{"compound": "α-cristobalite SiO2(101) with 4.9 single silanols per nm²", "system": "loss peak (mostly the bend of OH bonded to Si) in the infrared difference spectrum (after less before, reacting groups only, field normal to the surface, 20 cm-1 line width) of the step Zn-O-H* + HfCl4 → Zn-O-HfCl3* + HCl (earlier: ZnMe2 binds at O-H and loses Me as CH4, then H2O replaces the grafted group's Me with OH, releasing CH4), 1.6 nm² cell", "method": "r²SCAN+rVV10", "remark": "such values missed their lab check in r2SCAN+rVV10; the product may have lower forms", "harmonic wavenumber [cm-1]": 1152}